Computed values

## Br₂ITl₃ [P6̄m2], (112̄0) surface plane, slab thickness = 9.1 Å
WC results
remark: doubtful: it includes the strain energy of another functional's geometry
surface energy per unit area: 0.1 J/m^2